DFT results

1. fluorine incorporated in place of oxygen in a low-density amorphous InGaZnO₄ network (mass density 5.24 g/cm³), O site, original bond lengths 1.82 Å (Ga), 2.15 Å (In), 2.19 Å (In): HISS (remark: a learned potential made the glass; not checked against measurements; one site in one model) Fermi level, counted upwards from the conduction band minimum, at which the ion takes two electrons and parts into a neutral O vacancy and a distant ion (charge +1) 0.35 eV